Calculated properties

We ran r2SCAN meta-GGA on Hf5Te4 (space group I4/m) and found that its elastic constant C16 is 6.4 GPa.

When C13H12N2O3 (space group P-1) is calculated with r2SCAN+rVV10, the elastic constant C11 is 16.7 GPa, the elastic constant C12 is 9.4 GPa, the elastic constant C13 is 11.6 GPa, the elastic constant C22 is 21.5 GPa, the elastic constant C23 is 11.1 GPa and the elastic constant C33 is 39.0 GPa.

When NiRu5Al6 (space group Immm) is calculated with r2SCAN meta-GGA, the elastic constant C11 is 372 GPa, the elastic constant C12 is 152 GPa, the elastic constant C13 is 110 GPa, the elastic constant C22 is 324 GPa, the elastic constant C23 is 159 GPa and the elastic constant C33 is 366 GPa.

When SrAgIn4 (space group Cmcm) is calculated with r2SCAN meta-GGA, the elastic constant C11 is 76.9 GPa, the elastic constant C12 is 28.0 GPa, the elastic constant C13 is 42.1 GPa, the elastic constant C22 is 89.5 GPa, the elastic constant C23 is 23.1 GPa and the elastic constant C33 is 73.8 GPa.